Q: What does r²SCAN+rVV10 give for TiGeSe3 [Pnma, orthorhombic]?
A: The titanium electric field gradient (V_zz) is -1.65 ×10²¹ V/m², the η_Q(Ti) is 0.51, the magnitude of the Ti quadrupole coupling constant is 9.87 MHz, the highest pure quadrupole resonance frequency of titanium is 2.06 MHz, the germanium electric field gradient (V_zz) is -5.10 ×10²¹ V/m² and the η_Q(Ge) is 0.46.